rev-vdW-DF2 run on CuGeO2 in P4/nmm, no. 129 finished: density of states within about 0.2 eV of the Fermi energy = 0.271 states/eV per atom
GGA-PBEsol run on W7Mo in P-4m2 finished: density of states within about 0.2 eV of the Fermi energy = 0.334 states/eV per atom